DFT results

Within r²SCAN+rVV10, the band of the symmetric Hf-O stretch of O bonded to two Hf (mixed with the symmetric Hf-O stretch of OH bonded to two Hf; one mode per cell) at the reacting site after the step Hf-O-H* + HfCl4 → Hf-O-HfCl3* + HCl (earlier: HfCl4 binds at O-H and loses Cl as HCl, then H2O replaces the grafted group's Cl with OH, releasing HCl (three times)) on α-cristobalite SiO2(101) surface with 4.9 single silanol groups per nm² (1.6 nm² cell) (remark: the product may have lower forms; less sure, as it couples to atoms that were held) is found to have a proportion of the band due to the named motion of 55 %.
Within r²SCAN+rVV10, the band of the bend of OH bonded to Ga and In (the 2nd highest in wavenumber of 4 such; one mode per cell) at the reacting site before the step O-SiH2(NEt2)* + H2O → O-SiH2(OH)* + HNEt2 (earlier: SiH2(NEt2)2 binds at O-H and loses NEt2 as HNEt2) on amorphous InGaZnO4 with 6.9 OH/nm² (1.2 nm² cell) (remark: one small patch, and a learned potential made the glass) is found to have a proportion of the band due to the named motion of 79 %.
The band of the umbrella of CH3 bonded to N (mixed with the antisymmetric deformation of CH3 bonded to Si; 2 modes per cell) at the reacting site after the step SiMe3(NMe2) → SiMe3* + NMe2* on clean Cu(100) (1.0 nm² cell) was studied in r²SCAN+rVV10 (remark: the product may have lower forms), where its proportion of the band due to the named motion equals 72 %.
The band of the rock of CH2 bonded to three Ru (mixed with the wag of CH2 bonded to three Ru; one mode per cell) at the reacting site after the step Me* → CH2* + H* (earlier: Me is adsorbed alone) on bare Ru(0001) (1.0 nm² cell) was studied in r²SCAN+rVV10 (remark: the product may have lower forms), where its proportion of the band due to the named motion equals 64 %.
The band of the torsion of OH bonded to Hf (mixed with the motion of the slab's own bonds; one mode per cell) at the reacting site before the step O-H* + RuCp2 → O-Ru(C5H5)* + CpH on hydroxylated monoclinic HfO2(-111), with 2.3 terminal OH and 2.3 bridging OH per nm² (1.3 nm² cell) was studied in r²SCAN+rVV10 (remark: less sure, as it couples to atoms that were held), where its proportion of the band due to the named motion equals 47 %.
The band of the rock of CH3 bonded to C (mixed with the symmetric Mo-N stretch of N bonded to C and Mo; the highest in wavenumber of 5 such; one mode per cell) at the reacting site after the step Si-H* + Mo(NtBu)2(NMe2)2 → Si-Mo(NtBu)2(NMe2)* + HNMe2 on Si(100)-(2×1), with one H on each dimer atom (1.2 nm² cell) was studied in r²SCAN+rVV10 (remark: the product may have lower forms), where its proportion of the band due to the named motion equals 53 %.
Within r²SCAN+rVV10, the band of the antisymmetric deformation of CH3 bonded to three Mo (mixed with the umbrella of CH3 bonded to three Mo; the lower in wavenumber of 2 such; one mode per cell) at the reacting site after the step AlMe2(OiPr) → AlMe(OiPr)* + Me* on clean Mo(110) (1.1 nm² cell) (remark: the product may have lower forms) is found to have a proportion of the band due to the named motion of 76 %.
Within r²SCAN+rVV10, the band of the Si-N stretch of NH2 bonded to Hf and Si (4 modes per cell) at the reacting site after the step N-HfCl3* + NH3 → N-HfCl2(NH2)* + HCl (earlier: HfCl4 binds at N-H and loses Cl as HCl) on (0001) surface of β-Si3N4 bearing 6.0 NH2 and 6.0 NH per square nanometer (1.5 nm² cell) (remark: the product may have lower forms; less sure, as it couples to atoms that were held) is found to have a proportion of the band due to the named motion of 55 %.
Within r²SCAN+rVV10, the band of the antisymmetric deformation of CH3 bonded to N (mixed with the umbrella of CH3 bonded to N; the lower in wavenumber of 2 such; one mode per cell) at the reacting site after the step SiMe3(NMe2) → SiMe3* + NMe2* on m-ZrO2(-111) surface without adsorbates (1.3 nm² cell) (remark: the product may have lower forms) is found to have a proportion of the band due to the named motion of 70 %.
Within r²SCAN+rVV10, the band of the skeletal bend at N bonded to two C, Hf and Ir (mixed with the Hf-N stretch of N bonded to two C, Hf and Ir; the higher in wavenumber of 2 such; one mode per cell) at the reacting site after the step Hf(NMe2)4 → Hf(NMe2)3* + NMe2* on bare Ir(111) (1.0 nm² cell) (remark: the product may have lower forms) is found to have a proportion of the band due to the named motion of 30 %.
Within r²SCAN+rVV10, the band of the rock of CH3 bonded to Si (the higher in wavenumber of 2 such; 3 modes per cell) at the reacting site after the step O-H* + SiMe3(NMe2) → O-SiMe3* + HNMe2 on hydroxyl-terminated hexagonal La2O3(0001) with a surface OH density of 10.0 nm⁻² (1.2 nm² cell) (remark: one of several forms of this termination; the product may have lower forms) is found to have a proportion of the band due to the named motion of 69 %.
Within r²SCAN+rVV10, the band of the rock of CH3 bonded to Al (mixed with the antisymmetric Al-O stretch of O bonded to three Al; bend of OH bonded to two Al; the highest in wavenumber of 3 such; one mode per cell) at the reacting site after the step O-SiMe3* + Al2Me6 → O-Al2Me5* + SiMe4 (earlier: SiMe3(NMe2) binds at O-H and loses NMe2 as HNMe2) on hydroxylated α-Al2O3(0001), with 15.3 bridging OH per nm² (1.4 nm² cell) (remark: the product may have lower forms) is found to have a proportion of the band due to the named motion of 41 %.